Computed values

We ran GFN1-xTB (tight binding) on a sheet of NbSe2 (+2.4% biaxial strain in its plane) and found that its density of states within about 0.2 eV of the Fermi level is 1.609 states/eV per atom, its energy relative to the unstrained cell is 6.563 meV/atom and its mean in-plane stress, positive in tension is 1.324 N/m.
We ran r²SCAN on orthorhombic Hf<sub>2</sub>ZrRuN<sub>4</sub> in #47 ((001)-plane biaxial strain: +1.6%, cell clamped out of plane) and found that its density of states within about 0.2 eV of the Fermi level is 0.342 states/eV per atom, its energy relative to the unstrained cell is 11.03 meV/atom and its mean in-plane stress, positive in tension is 9.795 GPa.
When YPtCu4 in F-43m is calculated with GGA-PBEsol, the lowest optical phonon at the zone centre (negative if imaginary) is 104.3 cm⁻¹.
When tetragonal ScInN<sub>2</sub> in #123 is calculated with PET-OMat-S (machine-learned potential), the bulk modulus is 177 GPa.